Computed values

Ru5Ni (space group P-3m1); WC; formation energy per atom 0.05 eV per atom
HgGeSb2 (space group R3m); DFT-PBEsol; formation energy per atom 0.16 eV per atom
W5Mo2 (space group Fmmm); SevenNet-0 (machine-learned potential); formation energy per atom -0.01 eV per atom
h-boron nitride; PET-OMAD-S (machine-learned potential) (remark: doubtful: it includes the strain energy of another functional's geometry); formation energy per atom -1.35 eV per atom; vs observed: formation enthalpy -254.4 kJ/mol (hexagonal, 298 K)